First-principles data

Calculations on the (1 0 1) facet of Ti$_{4}$VGa$_{5}$ intermetallic (P4/mmm) (8.1 Å thick) with DFT (PBEsol) yield a surface energy γ of 2.10 J m-2.
With DFT (PBEsol), we obtain for the (11-20) surface of La3N2S (P-3m1) (3.8 Å film) a surface energy γ of 0.84 J m-2.
With r2SCAN+D3(BJ)-ATM, we obtain for the (11-20) surface of TiMo2RuN4 (P-3m1) (7.1 Å film) a surface energy γ of 2.51 J m-2.
Calculations on the (11$\bar{2}$0) facet of lanthanum zinc silicide LaZnSi (P$\bar{6}$m2) (16.7 Å thick) with DFT (PBEsol) yield a surface energy γ of 1.42 J m-2.
With DFT-LDA, we obtain for the (010) surface of Pt4Pd3 (Immm) (3.9 Å film) (remark: doubtful: it includes the strain energy of another functional's geometry) a surface energy γ of 2.50 J m-2.
Calculations on the (0 0 1) facet of gallium aluminum nitride GaAl$_{4}$N$_{5}$ (Immm) (14.4 Å thick) with PET-OMAD-S (machine-learned potential) yield a surface energy γ of 3.28 J m-2.
Calculations on a bismuth tantalate(0 1 0) slab (Cm) (7.9 Å thick) with DFT (PBEsol) yield a surface energy γ of 0.53 J m-2.
With SG4, we obtain for the (1 1 0) facet of ZrRuIrAl intermetallic (F$\bar{4}$3m) (4.4 Å thick) a surface energy γ of 2.28 J m-2.